DFT results

Formula, Symmetry, System, Method, Remark, Highest Γ-point phonon frequency [cm-1]
HgCd5S5Se, "P3m1, #156", -, r²SCAN, without LO-TO splitting, 292
ordered W1.5Mo0.5Co, "Fmm2, #42", -, PET-OMat-S (machine-learned potential), without LO-TO splitting, 353
CaRb2Cl2I2, "I4/mmm, #139", (001) in-plane biaxial strain of +1%, PBEsol, without LO-TO splitting, 258
ZnBe3SeTe3, "Pm, #6", (100) in-plane biaxial strain of -1%, PBEsol, without LO-TO splitting, 531
ordered Mg0.75Hg0.25O, "Cmmm, #65", -, SevenNet-0 (machine-learned potential), without LO-TO splitting, 546
Ca2MgNBi, P4/mmm, -, r²SCAN, without LO-TO splitting, 407
ZrHfS3Te, "P3m1, #156", (0001) in-plane biaxial strain of +0.75%, rVV10, without LO-TO splitting, 309
Hf2Sn3S10, P-3m1, +5.4% shear strain between [11-20] and [0001], rVV10, without LO-TO splitting, 338
InMnP, P4/nmm, -, r²SCAN, without LO-TO splitting, 364
AuK2F, "R-3m, #166", -, SevenNet-l3i5 (machine-learned potential), without LO-TO splitting, 144
ZnHg2MgTe4, "P3m1, #156", shear strain of +2.25% between the [11-20] and [0001] directions, r²SCAN, without LO-TO splitting, 262
tungsten trioxide (WO3), "P21/c, #14", -, PBEsol, without LO-TO splitting, 1062